First-principles data

bare TiN(100), surface Ti atom (bonded to 5 N, and to O of the adsorbate; 0.2 Å above the adsorbate-free surface's top heavy atom) beside the adsorbed product of the step MoO2Cl2 → MoO2Cl* + Cl*, coverage 0.86 per nm² / r²SCAN ΔSCF on r²SCAN+rVV10 geometries (remark: its lab check passed, but had no case like this; its calibration, in a metal, may not carry over; the product may have lower forms) / Ti 2p3/2 core-level binding energy (CLBE, Fermi-level reference, aligned to one measured peak): 455.37 eV
TiN(001)/a-HfO2/TiN(001) stack with 5.2 extra O atoms per nm², Ti atom (bonded to 5 O at 1.87 to 2.16 Å and 1 N at 2.04 Å; 3.2 Å from the defect's centre; 2.0 Å into the amorphous HfO2 from the electrode's outer plane) at Al on N's site (0.7 Å outside the electrode's outer plane) in a stack / PBEsol ΔSCF on r²SCAN geometries (remark: atoms' shifts narrowly missed their lab check; one small model of the interface; the stack has a lower, rebuilt form; includes a wider rearrangement of the stack; atoms move off their sites; a final state screened by an electron from the metal, up to 1 eV under the poorly screened one) / Ti 2p3/2 core-electron binding energy (CEBE) from the Fermi level, with one-line calibration to experiment: 456.50 eV / shift in the titanium 2p binding energy from its average in the interior of the electrode in the structure without the defect: 0.99 eV / initial-state (IS) core-level shift ΔE_IS of Ti 2p, with the mean binding energy inside the electrode of the defect-free system taken as zero: 0.88 eV / Ti 2p CLS, final-state part (ref. electrode interior mean, no defect): 0.11 eV
TiSi2(001) (Strukturbericht C54, clean surface), surface Ti atom (bonded to 8 Si, and to Cl of the adsorbate; 0.1 Å above the adsorbate-free surface's top heavy atom) beside intact adsorbed AlMe2Cl, at a coverage of 0.64/nm² / PBEsol ΔSCF on r²SCAN+rVV10 geometries (remark: its lab check passed, but had no case like this; the thin slab distorts; the surface is metastable, as it has a lower form; its calibration, in a metal, may not carry over; at best metastable, as a reacted form is lower) / Ti 2p3/2 core-level binding energy (CLBE, Fermi-level reference, aligned to one measured peak): 454.04 eV
clean anatase TiO2(101), surface Ti atom (bonded to 5 O, and to Cl of the adsorbate; 0.4 Å below the adsorbate-free surface's top heavy atom) beside reacted SiMe3Cl (split into C3H9Si (on O) and Cl (on Ti)), at a coverage of 0.86/nm² / r²SCAN ΔSCF on r²SCAN+rVV10 geometries (remark: its lab check passed, but had no case like this; its calibration, in a metal, may not carry over; other products may be lower; less sure for a transition metal in a compound) / Ti 2p3/2 XPS peak position on a binding-energy scale zeroed at the adsorbate-free surface's vacuum level and calibrated with one measured line: 463.32 eV